crystal; case; method; remark; result
InGaZnO4 (amorphous); reaction In-O + NH3 → In-NH2 + H-O of one molecule with one In-O bond, at one 2.13 Å bond picked as typical, with the attacked In bonded to 5 O, and the leaving O to 1 Ga, 2 Zn and 1 In at angles of 110°, 114° and 116° to the bond, at the transition state; r2SCAN+rVV10; "a learned potential made the glass; other bonds change too"; "d(In–O) between the attacked and leaving atoms 3.70 Å; interatomic distance from the attacked In center to the N of the reacting molecule 2.09 Å; distance of the transferred hydrogen atom from the molecule's nitrogen atom 1.42 Å; O···H distance (leaving atom to transferred atom) 1.07 Å"
In2O3 (amorphous); reaction In-O + H2 → In-H + H-O of one molecule with one In-O bond, at one 2.24 Å bond picked as typical, with the attacked In bonded to 6 O, and the leaving O to 4 In at angles of 97°, 99° and 111° to the bond, with the molecule beside it, before it reacts; r2SCAN+rVV10; a learned potential made the glass; "d(In–O) between the attacked and leaving atoms 2.27 Å; distance from the molecule-derived attacking H to the attacked In site 2.26 Å; H(attacking)–H(transferred) distance 0.75 Å; O···H distance (leaving atom to transferred atom) 2.53 Å"